First-principles data

Within DFT-PBEsol, cubic VZn2O4 in Fd-3m is found to have a formation energy of -1.81 eV/atom.
Within MACE-MPA-0 (machine-learned potential), Y10FeNiTe8 in P4/m is found to have a formation energy of -1.11 eV/atom.
orthorhombic Ni2Co2TaZr in Imm2 was studied in BEEF-vdW, where its formation energy equals -0.24 eV/atom.
tetragonal K2TeBr4 in I4/mmm was studied in DFT-r2SCAN, where its formation energy equals -1.38 eV/atom.
cubic Pb4Rb3CsBr12 in Im-3m was studied in DFT-HSE06, where its formation energy equals -1.41 eV/atom.
Within MACE-MPA-0 (machine-learned potential), orthorhombic Nb10Se3O in Amm2 (remark: doubtful: it includes the strain energy of another functional's geometry) is found to have a formation energy of -0.55 eV/atom.
Within HSE06+D3(BJ), monoclinic MoTiSe4 in Cm (remark: doubtful: it includes the strain energy of another functional's geometry) is found to have a formation energy of -0.85 eV/atom.
orthorhombic VNbO4 in Cmcm was studied in TPSS (remark: doubtful: it includes the strain energy of another functional's geometry), where its formation energy equals -2.41 eV/atom.